Simulation summary

With DFT-PBEsol, we obtain for monoclinic HfTa3C4 in #12 (-1% biaxial strain in the (100) plane) an electronic DOS in a window of about ±0.2 eV centered on the Fermi energy of 0.277 states/eV per atom, an E_strained − E_unstrained of 4.594 meV atom⁻¹ and a mean biaxial stress (tension positive) of -6.620 GPa.
With DFT-PBEsol, we obtain for RuFe4 in Fmmm (+3.6% shear strain between [001] and [100]) an electronic DOS in a window of about ±0.2 eV centered on the Fermi energy of 0.970 states/eV per atom, a spin polarisation of the electronic states near the Fermi level of 14.02 %, a maximum local spin moment of 2.366 μB, an E_strained − E_unstrained of 6.627 meV atom⁻¹ and a τ of 5.063 GPa.
With DFT-r2SCAN, we obtain for tetragonal ZrTaSi2 in #123 an electronic DOS in a window of about ±0.2 eV centered on the Fermi energy of 0.483 states/eV per atom and a Fermi-surface average of v_F of 5.006 10⁵ m/s.
With DFT-PBE, we obtain for orthorhombic ZrTiSi2 in #26 an electronic DOS in a window of about ±0.2 eV centered on the Fermi energy of 0.306 states/eV per atom.